DFT results

wurtzite ZnO (P63mc), substitutional vanadium on the zinc site, charge +1, 2 unpaired electrons, no free-carrier scattering, 1e20 defects/cm³ by r2SCAN + T-matrix and Boltzmann transport (remark: this method missed its lab check on dopants that give free carriers; the defect's scattering is probably a little low; leaves out scattering by the defect's spin or reorientation; the longest shear waves are probably too slow) => average rate of phonon scattering by defects at 0.5 THz from bond-stiffness changes alone 0.015 ns⁻¹, average rate of phonon scattering by defects at 1 THz from bond-stiffness changes alone 0.16 ns⁻¹
zinc-blende SiC, Cu_C, neutral, 3 unpaired electrons, 1e20 defects/cm³ by PBEsol (partly with r2SCAN force constants) + T-matrix and Boltzmann transport (remark: the same calculation in r2SCAN missed its lab check; leaves out scattering by the defect's spin or reorientation; from a small supercell, whose images affect the defect strongly) => average rate of phonon scattering by defects at 2 THz from bond-stiffness changes alone 0.33 ns⁻¹, average rate of phonon scattering by defects at 3 THz from bond-stiffness changes alone 2.1 ns⁻¹, average rate of phonon scattering by defects at 4 THz from bond-stiffness changes alone 12 ns⁻¹, average rate of phonon scattering by defects at 6 THz from bond-stiffness changes alone 210 ns⁻¹, average rate of phonon scattering by defects at 8 THz from bond-stiffness changes alone 140 ns⁻¹, average rate of phonon scattering by defects at 12 THz from bond-stiffness changes alone 110 ns⁻¹
ZnInGaO4 (R3m), Be_Zn, ordered model, neutral, 1e20 defects/cm³ by PBEsol (partly with r2SCAN force constants) + T-matrix and Boltzmann transport (remark: the same calculation in r2SCAN missed its lab check; the real, disordered material conducts heat much less well) => average rate of phonon scattering by defects at 0.5 THz from bond-stiffness changes alone 0.018 ns⁻¹, average rate of phonon scattering by defects at 1 THz from bond-stiffness changes alone 0.25 ns⁻¹, average rate of phonon scattering by defects at 1.5 THz from bond-stiffness changes alone 1.5 ns⁻¹
wurtzite GaN (P63mc), Re on Ga's site, charge +2, 2 unpaired electrons, no free-carrier scattering, 1e20 defects/cm³ by PBEsol (partly with r2SCAN force constants) + T-matrix and Boltzmann transport (remark: the same calculation in r2SCAN missed its lab check on dopants that give free carriers; the defect's scattering is probably a little low; leaves out scattering by the defect's spin or reorientation; from a small supercell, whose images affect the defect strongly) => average rate of phonon scattering by defects at 1 THz from bond-stiffness changes alone 0.055 ns⁻¹, average rate of phonon scattering by defects at 1.5 THz from bond-stiffness changes alone 0.29 ns⁻¹, average rate of phonon scattering by defects at 2 THz from bond-stiffness changes alone 1.0 ns⁻¹, average rate of phonon scattering by defects at 3 THz from bond-stiffness changes alone 7.5 ns⁻¹, average rate of phonon scattering by defects at 4 THz from bond-stiffness changes alone 47 ns⁻¹, average rate of phonon scattering by defects at 6 THz from bond-stiffness changes alone 42 ns⁻¹
cubic GaAs, Co_i, charge +1, 2 unpaired electrons, no free-carrier scattering, 1e20 defects/cm³ by HSE06 (partly with r2SCAN force constants) + T-matrix and Boltzmann transport (remark: the same calculation in r2SCAN missed its lab check on dopants that give free carriers; the defect's scattering is probably a little low; leaves out scattering by the defect's spin or reorientation) => average rate of phonon scattering by defects at 0.5 THz from bond-stiffness changes alone 0.0028 ns⁻¹, average rate of phonon scattering by defects at 1 THz from bond-stiffness changes alone 0.046 ns⁻¹, average rate of phonon scattering by defects at 1.5 THz from bond-stiffness changes alone 0.40 ns⁻¹, average rate of phonon scattering by defects at 2 THz from bond-stiffness changes alone 6.5 ns⁻¹, average rate of phonon scattering by defects at 3 THz from bond-stiffness changes alone 20 ns⁻¹, average rate of phonon scattering by defects at 4 THz from bond-stiffness changes alone 6.9 ns⁻¹
zinc-blende InAs (F-43m), interstitial Al, charge +3, no free-carrier scattering, 1e20 defects/cm³ by r2SCAN + T-matrix and Boltzmann transport (remark: this method missed its lab check on dopants that give free carriers; the defect's scattering is probably a little low; the host's gap nearly or wholly closes in this functional) => average rate of phonon scattering by defects at 0.5 THz from bond-stiffness changes alone 0.033 ns⁻¹, average rate of phonon scattering by defects at 1 THz from bond-stiffness changes alone 3.3 ns⁻¹, average rate of phonon scattering by defects at 1.5 THz from bond-stiffness changes alone 77 ns⁻¹, average rate of phonon scattering by defects at 2 THz from bond-stiffness changes alone 62 ns⁻¹